Computed values

compound & space group & system & functional & remark & result \\
\hline
the reaction SiH3N(CH3)2* → SiH2N(CH3)2* + H* on Si-terminated tetragonal WSi2(112) precovered with 8.0 Cl per nm² & - & 1.24 nm² cell & RPBE//rev-vdW-DF2 & the layer has a lower arrangement that the search missed; the surface itself rearranges; may include a further rebuilding of the surface & energy of the transition state relative to the gas-phase reactant 2.57 eV \\
(V_O + 2H) defect near the interface of HfO2 with the Si(001) substrate & - & 1.1 Å from the upper (001) face of Si, interface 1, into amorphous HfO2 & HSE06 & one site in one model; this method missed its lab check & isotropic Si-29 hyperfine coupling of the atom with the most spin (charge state +1) -139.0 MHz \\
(0001) face of beta-Si3N4 carrying 6.0 NH2 sites and 6.0 NH sites per nm² & - & band of the scissor of NH2 bonded to Hf (mixed with the scissor of NH2 bonded to Hf and Si; 2 modes per cell) at the reacting site after the step N-HfCl2(NH2)* + NH3 → N-HfCl(NH2)2* + HCl (earlier: HfCl4 binds at N-H and loses Cl as HCl, then NH3 replaces the grafted group's Cl with NH2, releasing HCl), computational cell 1.5 nm² in area & r2SCAN+rVV10 & such values missed their lab check in r2SCAN+rVV10; the product may have lower forms & harmonic wavenumber of the band's lowest mode 1535 cm-1; harmonic wavenumber of the band's highest mode 1547 cm-1; harmonic wavenumber (as seen by a field normal to the surface) 1547 cm-1; harmonic wavenumber (as seen by a field parallel to the surface) 1537 cm-1 \\
Si2Cl6 adsorbed on Ge(100)-(2×1), with one H on each dimer atom & - & coverage 0.78 per nm², intact & ωB97M-V//r2SCAN+rVV10 & not checked against measurements & adsorption energy (negative if bound) -0.67 eV \\
bare θ-TaN(0001), ending in Ta & - & O atom (in C2H3O; bonded to C, and to 3 Ta of the surface) of reacted acetic acid (split into C2H3O (on Ta), O (on Ta) and H (on Ta)), surface coverage 1.12 nm⁻² & PBEsol ΔSCF on r2SCAN+rVV10 geometries & not checked against measurements; the surface is metastable, as it has a lower form; other products may be lower & core-level O 1s binding-energy shift (relative to O bonded to C in gaseous AcOH, after adding the adsorbate-free surface's work function) -0.63 eV \\
HfZrO4 & P2_1, #4 & Mn at the Zr position, alloy with an ordered atomic arrangement & HSE06 & - & distance from the Mn atom to its nearest neighbour, O (charge +3) 1.85 Å; displacement of the Mn atom from the lattice site (charge +3) 0.42 Å; distance from the Mn atom to its nearest neighbour, O (charge +2) 1.87 Å; displacement of the Mn atom from the lattice site (charge +2) 0.42 Å; distance from the Mn atom to its nearest neighbour, O (charge +1) 1.87 Å; displacement of the Mn atom from the lattice site (charge +1) 0.40 Å \\
gaseous InBr3(PMe3) & - & name: tribromo(trimethylphosphine)indium & G0W0@ωB97X-D3(BJ)//ωB97X-D3(BJ) & - & binding energy of occupied level 1 (counted from the highest, with levels of like energy grouped) 9.7 eV \\
low quartz (SiO2) & - & H–vacancy defect pair (H_i–V_Si), lowest formation energy configuration for each q & r2SCAN & the supercell may bias an open shell's anisotropy; depends on the cell's size; not checked against measurements & lowest principal value of the elastic dipole (positive if it expands the crystal) (charge +1, Fermi level at the valence band top) -22.5 eV; middle principal value of the elastic dipole (positive if it expands the crystal) (charge +1, Fermi level at the valence band top) 4.1 eV; highest principal value of the elastic dipole (positive if it expands the crystal) (charge +1, Fermi level at the valence band top) 15.2 eV \\
splitting of CCHCHCHCO* into co-products CHCHCHC* and CO* on the (100) face of rhodium & - & - & RPBE//rev-vdW-DF2 & - & activation barrier from the adsorbed reactant 0.15 eV \\
hydroxylated α-Al2O3(0001) surface with 15.3 bridging OH groups per nm² & - & band of the bend of OH bonded to two Al (mixed with the rock of CH3 bonded to Si; the 3rd highest in wavenumber of 3 such; 5 modes per cell) at the reacting site before the step O-SiMe3* + Al2Me6 → O-Al2Me5* + SiMe4 (earlier: SiMe3(NMe2) binds at O-H and loses NMe2 as HNMe2), computational cell 1.4 nm² in area & r2SCAN+rVV10 & such values missed their lab check in r2SCAN+rVV10 & harmonic wavenumber (intensity-weighted mean) 827 cm-1; harmonic wavenumber with D in place of H 669 cm-1 \\
TS of the ligand exchange CoCl2(g) + SiH2Cl2(g) → CoHCl(g) + SiHCl3(g) & - & S = 3/2 & ωB97X-D3(BJ) & - & Co-Cl distance (breaking bond) 2.32 Å; Co-Cl Mayer bond order (breaking bond) 0.57; Si-H distance (breaking bond) 1.60 Å; Si-H Mayer bond order (breaking bond) 0.59; Co-H distance (forming bond) 1.74 Å; Co-H Mayer bond order (forming bond) 0.35 \\
otherwise H-terminated Si(111) & - & band of the wag of PH2 bonded to Si (one mode per cell) at the reacting site after the step PH3(g) → PH2* + H* (at two neighbouring top atoms (bare Si and bare Si)), computational cell 1.2 nm² in area & r2SCAN+rVV10 & not checked against measurements; the product may have lower forms & infrared intensity (per cell, field normal to the surface) 0.2 km/mol \\